{"formula": "Au3Ag2In", "sg": "Pmmn", "case": "(100)-oriented surface, 9.6 Å thin film", "xc": "PBEsol", "surface energy [J/m2]": 0.89}
{"formula": "TaWSi", "sg": "Ima2", "case": "(010)-oriented surface, 12.0 Å thin film", "xc": "PET-MAD-S 1.6 (machine-learned potential)", "surface energy [J/m2]": 3.36}
{"formula": "MoCo3", "sg": "Pmmn", "case": "(100)-oriented surface, 8.0 Å thin film", "xc": "optPBE-vdW", "remark": "doubtful: it includes the strain energy of another functional's geometry", "surface energy [J/m2]": 2.70}
{"formula": "RhPd5", "sg": "Cmmm", "case": "(010)-oriented surface, 17.4 Å thin film", "xc": "vdW-DF-cx", "remark": "doubtful: it includes the strain energy of another functional's geometry", "surface energy [J/m2]": 2.04}
{"formula": "ScZr8", "sg": "P6/mmm", "case": "(10-10)-oriented surface, 7.4 Å thin film", "xc": "PBEsol", "surface energy [J/m2]": 2.01}
{"formula": "Z phase (NbCrN)", "case": "(110)-oriented surface, 4.2 Å thin film", "xc": "r2SCAN", "surface energy [J/m2]": 2.20}
{"formula": "Zr4Al", "sg": "I4/m", "case": "(110)-oriented surface, 19.8 Å thin film", "xc": "LDA", "remark": "doubtful: it includes the strain energy of another functional's geometry", "surface energy [J/m2]": 2.31}
{"formula": "RaMg2S3", "sg": "Immm", "case": "(010) surface, 10.4 Å film", "xc": "r²SCAN+D4", "surface energy [J/m2]": 0.56}
{"formula": "GdTaO4 (gadolinium orthotantalate)", "sg": "P2/c", "case": "(010)-oriented surface, 5.5 Å thin film", "xc": "SevenNet-0 (machine-learned potential)", "surface energy [J/m2]": 0.57}
{"formula": "MgHfNi2Bi2", "sg": "I-42d", "case": "(110) surface, 8.7 Å film", "xc": "MS1", "remark": "doubtful: it includes the strain energy of another functional's geometry", "surface energy [J/m2]": 1.27}
{"formula": "Sc2SiS", "sg": "R-3m", "case": "(11-20)-oriented surface, 3.7 Å thin film", "xc": "PET-OMat-S (machine-learned potential)", "surface energy [J/m2]": 1.06}
{"formula": "TiTa2", "sg": "I4/mmm", "case": "(110) surface, 13.9 Å film", "xc": "r²SCAN+SOC", "surface energy [J/m2]": 2.32}
{"formula": "CaAuIn", "sg": "Pnma", "case": "(100)-oriented surface, 10.9 Å thin film", "xc": "WC", "remark": "doubtful: it includes the strain energy of another functional's geometry", "surface energy [J/m2]": 1.06}
{"formula": "Sc4Ru2PdGa", "sg": "R-3m", "case": "(11-20)-oriented surface, 6.8 Å thin film", "xc": "PET-OMAD-S (machine-learned potential)", "surface energy [J/m2]": 1.59}
{"formula": "YSc2Sb3", "sg": "I4/mmm", "case": "(100)-oriented surface, 8.4 Å thin film", "xc": "SevenNet-0 (machine-learned potential)", "surface energy [J/m2]": 0.91}
{"formula": "SrAgAl2Si", "sg": "Imm2", "case": "(100) surface, 4.2 Å film", "xc": "r2SCAN", "surface energy [J/m2]": 1.00}
{"formula": "Sc2BiS", "sg": "R-3m", "case": "(11-20)-oriented surface, 3.8 Å thin film", "xc": "HISS", "remark": "doubtful: it includes the strain energy of another functional's geometry", "surface energy [J/m2]": 0.72}
{"formula": "TaSi2C3", "sg": "Cmc2_1", "case": "(110)-oriented surface, 4.9 Å thin film", "xc": "SevenNet-l3i5 (machine-learned potential)", "surface energy [J/m2]": 2.16}
{"formula": "SrLa4Se5", "sg": "I4/mmm", "case": "(110) surface, 12.1 Å film", "xc": "r2SCAN", "surface energy [J/m2]": 0.55}
{"formula": "Au2AgZn", "sg": "R-3m", "case": "(11-20)-oriented surface, 8.6 Å thin film", "xc": "r2SCAN", "surface energy [J/m2]": 0.99}
{"formula": "SrMg3SnN4", "sg": "Cm", "case": "(010) surface, 6.9 Å film", "xc": "r²SCAN+rVV10", "remark": "doubtful: it includes the strain energy of another functional's geometry", "surface energy [J/m2]": 1.74}
{"formula": "stishovite (silicon(IV) oxide)", "case": "(001)-oriented surface, 9.4 Å thin film", "observed": "SiO2 (phase not stated): mean surface energy 0.307 J/m² (silica)", "xc": "MACE-MPA-0 (machine-learned potential)", "surface energy [J/m2]": 2.63}
{"formula": "SrRuSb2", "sg": "P4/nmm", "case": "(100) surface, 8.7 Å film", "xc": "PET-OMAD-S (machine-learned potential)", "surface energy [J/m2]": 0.85}
{"formula": "Y3GaSi3", "sg": "Imm2", "case": "(010)-oriented surface, 10.4 Å thin film", "xc": "r²SCAN+SOC", "remark": "doubtful: it includes the strain energy of another functional's geometry", "surface energy [J/m2]": 1.60}